- tetragonal MnTa2 (I4/mcm): DFT-HSE06 longitudinal wave velocity of the polycrystalline aggregate 4.176 km s⁻¹, transverse acoustic velocity v_T in polycrystalline form 2.304 km s⁻¹, θ_D^el 298.3 K
- NaBe4As3 (P4/mmm): DFT-r2SCAN volume per atom 16 Å3/atom
- MgCN2 (R-3m), +1% biaxial strain in the (0001) plane: WC E_strain 0.965 meV/atom, average in-plane stress (tensile positive) 1.661 GPa
- orthorhombic Cu2SiO3 (Cmc21), -0.8% (100) biaxial strain: rVV10 E_strain 0.920 meV/atom, average in-plane stress (tensile positive) -1.159 GPa
- La4Ga2Sn3Ge3 (C2): DFT-r2SCAN volume per atom 26 Å3/atom
- trigonal CaSr2Te3 (P-3m1): SOGGA m_h* (harmonic average over directions) 0.309 mₑ, polycrystalline shear modulus in the Voigt-Reuss-Hill approximation 22.85 GPa, modulus of elasticity (Hill average) 57.04 GPa, elastic constant C11 66.31 GPa, elastic constant C12 19.37 GPa
- chalcopyrite CdSiP2: DFT-HSE06 calculated VBM–CBM gap 2.0 eV [experiment: band gap = 2.2 eV]
- Y4ScInN6 (Pm): DFT-HSE06 calculated VBM–CBM gap 1.6 eV
- Ga2Al4PNAs4 (Cm): DFT-HSE06 (remark: doubtful: it includes the strain energy of another functional's geometry) mixing energy relative to GaAl2NAs2 and GaAl2PAs2 in the Imm2 structure 23.19 meV/atom
- InB4N5 (I-4m2): GFN1-xTB (tight binding) volume per atom 8 Å3/atom
- RbCa2O6At (R-3): DFT-r2SCAN volume per atom 17 Å3/atom
- cubic Hf3MgN4 (Pm-3m): BEEF-vdW (remark: without LO-TO splitting) maximum zone-center phonon frequency (no LO-TO splitting) 524 cm⁻¹